Calculated properties

At the r²SCAN+rVV10 level, PdAu2Si2Se6 [Pbam] shows a formation energy of -0.34 eV per atom.
At the rev-vdW-DF2 level, CaZr2O2N2 [Cmc2_1] shows a formation energy of -2.58 eV per atom.
At the DFT (r2SCAN) level, Ir3In3Ge4 [Im-3m] shows a formation energy of -0.33 eV per atom.
According to r²SCAN+U+rVV10, LiCuO2 [C2/m] has a formation energy of -1.24 eV per atom.
According to DFT (r2SCAN), Tb4Hf3O12 [P-1] has a formation energy of -3.87 eV per atom.
According to r²SCAN+rVV10, ordered Mg0.5Zn0.5Sb2 [P2_1/c] has a formation energy of -0.11 eV per atom.
At the DFT (r2SCAN) level, ordered ScGe0.5Si0.5O [P-4m2] shows a formation energy of -2.22 eV per atom.
According to hybrid DFT (HSE06), cubic ZIS has a formation energy of -0.76 eV per atom.
According to DFT (r2SCAN), ordered Ga0.5Al0.5BO3 [P2/c] has a formation energy of -2.65 eV per atom.
As measured, InAs (F-43m) has a formation enthalpy of -58.6 kJ/mol, or -0.304 eV/atom (298 K). At the HSEsol level, zinc-blende InAs [F-43m] shows a formation energy of -0.34 eV per atom.
At the DFT (r2SCAN) level, Rh2PdSi [Pnma] shows a formation energy of -0.52 eV per atom.
According to DFT (r2SCAN), NiGe4As2 [Pnma] has a formation energy of 0.08 eV per atom.